Computed values

crystal & space group & case & theory & result \\
\hline
AgAl$_3$As$_2$Se$_2$ & P$\bar{4}$m2 & - & HSE06 hybrid DFT & complexity factor of the holes in HSE06 0.9; hole mass in HSE06, in the lightest direction 0.81 mₑ; hole mass in HSE06, in the heaviest direction 1.30 mₑ; least vertical distance from the holes' band to the next, near its edge, in HSE06 0.07 eV; assured complexity factor of the holes in HSE06 0.9; assured density-of-states mass of the holes in HSE06 0.84 mₑ \\
LaInO3 & P63cm & - & strained cells' levels (r2SCAN, without spin-orbit coupling) & electrons' deformation potential 2.3 eV \\
AlGeO3 & P-31m & - & r2SCAN with the gap of HSE06, with independent particles & film's extinction coefficient k at 365 nm 0.00; film's refractive index n at 365 nm 1.87 \\
Hg$_2$W$_3$O$_8$ & P6$_3$mc & temperature: 300, mass of: Hg, mass: 24.3 & Boltzmann equation in r2SCAN+U, with Hg's mass set to 24.3 & share of the lattice thermal conductivity that is tunnelling between modes at 300 K by the Boltzmann equation in r2SCAN+U, with one element's mass changed 7.31 %; share of the heat-carrying phonons' scattering that is by four-phonon collisions at 300 K by the Boltzmann equation in r2SCAN+U, with one element's mass changed 8.9 %; free path beyond which half of the heat is carried at 300 K by the Boltzmann equation in r2SCAN+U, with one element's mass changed 46.6 nm; lattice thermal conductivity along a at 300 K by the Boltzmann equation in r2SCAN+U, with one element's mass changed 6.32 W/(m K); lattice thermal conductivity along b at 300 K by the Boltzmann equation in r2SCAN+U, with one element's mass changed 6.32 W/(m K); lattice thermal conductivity along c at 300 K by the Boltzmann equation in r2SCAN+U, with one element's mass changed 2.68 W/(m K) \\